DFT results

Crystal	Symmetry	System	Theory	Remark	Result
glassy Ga2O3	-	O atom (neighbours Ga at 1.83 Å (which has 4 O), Ga at 1.85 Å (4 O), Ga at 1.86 Å (5 O); 2.79 Å from the defect) at an O vacancy (charge +2; the missing O was bonded to 2 Ga; nearest metals Ga at 2.5 Å, Ga at 2.9 Å, Ga at 3.2 Å, Ga at 3.4 Å and Ga at 3.6 Å)	r2SCAN ΔSCF	not checked against measurements; a learned potential made the glass; includes a lasting rearrangement of the glass; without the cell's charged background, about 0.2 eV higher per unit of positive charge	ΔBE(O 1s) relative to the O mean in the defect-free film 1.05 eV
grain-boundary diffusion of Ag along the Σ11 (113)[1-10] symmetric tilt boundary of fcc Rh	-	-	r²SCAN	this method missed its lab check	energy of substitutional Ag above the most favourable Ag configuration there 0.00 eV; energy of the Ag_Rh–V_Rh pair relative to the most stable Ag state there 1.22 eV
amorphous In-Ga-Zn-O (In:Ga:Zn = 1:4:1)	-	O atom (neighbours Ga at 1.90 Å (which has 4 O), Ga at 1.93 Å (5 O), Ga at 2.01 Å (5 O), Zn at 2.05 Å (4 O); 2.34 Å from the defect) at an O vacancy (charge 0; the missing O was bonded to 1 In, 1 Ga and 2 Zn; nearest metals Zn at 1.7 Å, In at 1.7 Å, Zn at 1.8 Å, Ga at 2.4 Å and Ga at 3.6 Å)	r2SCAN ΔSCF	not checked against measurements; a learned potential made the glass	ΔBE(O 1s) relative to the O mean in the defect-free film 0.82 eV
monoclinic HfO2	P21/c	Ca on Hf's site next to a vacancy of O, charge +1, spin 1/2, on the O site with 3 Hf at a mean 2.08 Å, about C1 symmetry	DD-PBE0 on HSE06 geometries	this charge is never the stable one	combined contribution of all calcium atoms to the net spin magnetisation 0.00 electrons; combined contribution of all hafnium atoms to the net spin magnetisation -0.03 electrons; combined contribution of all oxygen atoms to the net spin magnetisation 1.03 electrons
magnesium-doped wurtzite ZnS (8.33% of cation sites)	-	zero pressure, single Zn44Mg4S48 SQS realization, uniform (no nucleation or domain walls) switching through the layered hexagonal structure	GGA-PBEsol	not checked against measurements	energy barrier to polarisation reversal, ΔEb 313.0 meV per formula unit; reaction energy of polarization switching, E_final − E_initial, without dopant rearrangement 0.0 meV per formula unit
wz-AlN:Mg,Hf with 8.33% Mg and 8.33% Hf as percentages of all cation sites	-	(0001) epitaxial film, biaxial strain of +3%, alloy modelled by one Al40Mg4Hf4N48 SQS, spatially uniform P reversal passing through hexagonal BN-like layers	r2SCAN+rVV10	this method missed its lab check; real films switch at far lower fields	intrinsic coercive field from max. dE/dP along the path, forward switching 15.7 MV/cm; intrinsic coercive field from max. dE/dP along the path, backward switching 15.6 MV/cm
the reaction Al(iPr-amd)Cl2* → Al(iPr-amd)Cl* + Cl* on Al/Cu-terminated η2-CuAl(001) (axes b < c < a)	-	iPr-amd: N,N'-diisopropylacetamidinate	rev-vdW-DF2	this method puts whole depositions too far uphill	surface reaction energy ΔE, each adsorbate in its own cell -0.51 eV
(0001) surface of β-Si3N4 covered with NH2 (6.0 nm⁻²) and NH (6.0 nm⁻²)	-	reaction N-Al(NH2)(OiPr)* + NH3 → N-Al(NH2)2* + iPrOH (co-reactant's ligand exchange; following N-H* + AlMe2(OiPr) → N-AlMe(OiPr)* + CH4 and then N-AlMe(OiPr)* + NH3 → N-Al(NH2)(OiPr)* + CH4; the grafted Al is bonded to one N and two NH2 of the surface), 1.50 nm² surface cell	HSE06-D3(BJ)//r2SCAN+rVV10	r2SCAN+rVV10 missed its lab check on barriers	TS energy relative to isolated reactants 1.02 eV; transition-state energy relative to the adsorbed products 0.86 eV
sinoite (Si2N2O)	-	nearest-neighbor Al_Si–O_N pair, charge +1, spin 1/2, about C1 symmetry, nucleus: Al with 2 O at 1.67 to 1.85 Å and 2 N at 1.78 to 1.90 Å, part of the defect, 1.9 Å from the atom with the most spin	HSE	the isotropic part lacks core polarization	a_iso(²⁷Al) -26.7 MHz; axial part b of the aluminum-27 hyperfine interaction (A∥ = A_iso + 2b) 0.72 MHz
wurtzite AlN	P63mc	Mo on Al's site, net spin 2 μB at charge +1 and 1 μB at charge 0	r²SCAN	the spin is unsure; such values missed their lab check	luminescence band width at 0 K for capture of an electron by the defect with charge +1 0.46 eV; PL band width W(0 K) for hole capture by the 0 state 0.47 eV
α-cristobalite SiO2(101) with 4.9 single silanols per nm²	-	reaction O-La(iPrCp)2* + O3 → O-La(iPrCp)(iPrCpO3)* (oxidant's insertion; following O-H* + La(iPrCp)3 → O-La(iPrCp)2* + iPrCpH; the grafted La is bonded to two O and two OH of the surface), 1.63 nm² cell	transition-state theory on RPBE//r2SCAN+rVV10	not checked against measurements; a barrierless path may exist; a higher saddle may lie on the way; an electron probably moves on adsorption; one determinant describes ozone poorly; the reference surface relaxed to a lower form; the surface has already gained unpaired spins	log10[k(100 °C)/s⁻¹], starting from the adsorbed state -0.3; log10[k(200 °C)/s⁻¹], starting from the adsorbed state 2.3; log10[k(300 °C)/s⁻¹], starting from the adsorbed state 4.0; log10[k(400 °C)/s⁻¹], starting from the adsorbed state 5.1
baddeleyite (ZrO2)	-	nearest-neighbor F_O–Ti_Zr pair, charge +1, on the O site with 3 Zr at 2.05 to 2.16 Å, atom: Ti with 6 O at 1.88 to 2.29 Å and 1 F at 2.14 Å, part of the defect	r2SCAN ΔSCF	such values missed their lab check, which had only other elements	ΔEB(Ti 2p) relative to Ti_Zr (q = 0) 0.34 eV; initial-state Ti 2p binding-energy shift with respect to the Ti_Zr defect with charge 0 0.32 eV; final-state contribution to the Ti 2p core-level shift relative to Ti on the Zr site in charge state 0 0.02 eV
Rh in place of one Al atom 4.9 Å below the Al/Sc-terminated Al3Sc(111) surface	-	-	rev-vdW-DF2	-	height of Rh relative to the top atomic plane of the clean surface -4.93 Å; off-center displacement of Rh 0.04 Å; Rh–Al nearest-neighbour distance 2.76 Å; Rh–Sc nearest-neighbour distance 2.94 Å; AIM atomic charge q_Rh -2.11 e; maximum host-atom displacement 0.16 Å
Al3InAs4	P-43m, #215	Ir_In, ordered alloy, under the most favorable growth conditions for the defect, Δμ_Ir = -1.11 eV and Δμ_In = -0.49 eV relative to the elemental phases	r2SCAN with HSE06 band edges	not checked against measurements	formation energy (charge +2, Fermi level at VBM) 2.05 eV; formation energy (charge +1, Fermi level at VBM) 2.35 eV; formation energy (charge 0, Fermi level at VBM) 3.22 eV; formation energy (charge -1, Fermi level at VBM) 4.43 eV; formation energy (charge -2, Fermi level at VBM) 6.60 eV; formation energy (charge -3, Fermi level at VBM) 8.74 eV
YF3 (010)	-	reaction YBr* + 2 F* → Y vacancy + YF2Br(g) at a top Y atom (originally bonded to 8 F), surface unit cell of 1.66 nm²	RPBE//r2SCAN+rVV10	not checked against measurements	desorption energy (E_des) of the etch product 3.18 eV
amorphous In-Ga-Zn-O (In:Ga:Zn = 3:2:1)	-	Ga atom (neighbours O at 1.84, 1.85 and 1.93 Å; H at 1.57 Å; nearest metal In at 2.98 Å; 1.57 Å from the defect) at an O vacancy holding one H (charge +1; as H on metal; the missing O was bonded to 1 In and 2 Ga; nearest metals Ga at 1.7 Å, Ga at 2.1 Å, In at 2.5 Å, Ga at 3.0 Å and Zn at 3.6 Å)	LAK ΔSCF on r2SCAN geometries	not checked against measurements; a learned potential made the glass; without the cell's charged background, about 0.2 eV higher per unit of positive charge	ΔBE(Ga 2p) relative to the Ga mean in the defect-free film -0.30 eV
amorphous oxide of Ga and Zn in the atomic ratio 2:1	-	O atom (bonded to 2 Ga and 1 Zn; 3.63 Å from the defect) at interstitial H (charge -1; as H on metal; nearest metals Ga at 1.6 Å, Ga at 2.7 Å, Zn at 3.0 Å, Zn at 3.0 Å and Ga at 3.1 Å)	LAK on r2SCAN geometries	such values missed their lab check; a learned potential made the glass; usually not the lowest form at this charge	¹⁷O quadrupole coupling C_Q (eQV_zz/h) 4.04 MHz
H_i near the a-La2O3/a-SiO2 interface	-	depth of 3.5 Å in amorphous SiO2 from interface 2, 1 O neighbor(s) in charge state +1, 1 Si neighbor(s) in charge state -1	HISS	one site in one model; one charge is only metastable; not converged with the cell's size; its depth differs with its charge; the same calculation in HSE06 missed its lab check	(+1/0) charge transition level above the a-La2O3 VBM 5.75 eV
NbC	Fm-3m, #225	vacancy-mediated palladium diffusion, C-site substitutional–vacancy pair, vacancy also on the C site	r²SCAN	-	q_Bader(Pd) at the transition state -0.84 e; magnetic moment of Pd at the transition state 0 μ_B; transition-state relaxation volume 17.3 Å³; shortest Pd-C interatomic distance at the saddle point 2.10 Å; shortest Pd-Nb interatomic distance at the saddle point 2.46 Å
amorphous In-Ga-Zn-O (In:Ga:Zn = 2:3:1)	-	In atom (bonded to 6 O; 3.87 Å from the defect) (the higher in coupling of 2 such) at an O vacancy with one H 5.5 Å away (charge +1; as H on metal; the missing O was bonded to 1 In and 2 Ga; the metals nearest to the vacant site are Ga at 1.8 Å, Ga at 2.1 Å, In at 2.3 Å, Ga at 2.8 Å and Ga at 3.3 Å)	LAK on r2SCAN geometries	such values missed their lab check, which had only other elements; a learned potential made the glass	QCC C_Q for In-115 233 MHz
HCl on Al-terminated Al3Ta(110) with 8.6 Cl atoms per nm² preadsorbed	-	1.4 nm² surface supercell	rev-vdW-DF2	this method missed its lab check on clean surfaces; the surface itself rearranges; the layer has a lower arrangement that the search missed; may include a further rebuilding of the surface	adsorption energy ΔE_ads (exothermic negative) -0.27 eV; E_ads − E_ads(clean surface), positive if weaker 0.01 eV
clean Si(111)-(2×2) adatom surface	-	band of the symmetric Si-H stretch of SiH3 bonded to Si (one mode per cell) at the reacting site after the step Si2H6(g) → Si2H5* + H* (at an adatom and the nearest rest atom (bare Si and bare Si)), 1.5 nm² supercell	rev-vdW-DF2	not checked against measurements; the product may have lower forms	IR intensity per cell with the field normal to the surface 0.4 km/mol
gaseous VCl3(NiPr2)⁺	-	cation of: trichloro(diisopropylamido)vanadium	ωB97M-V//ωB97X-D3(BJ)	the ion is at best metastable	lowest-energy spin multiplicity 1
the gas-phase ligand exchange Hf(C2H5)Cl3 + Zn(C2H5)2 → Hf(C2H5)2Cl2 + Zn(C2H5)Cl	-	-	PW6B95-D3(BJ)//ωB97X-D3(BJ)	not checked against measurements	enthalpy of reaction at 298 K 34.0 kJ mol⁻¹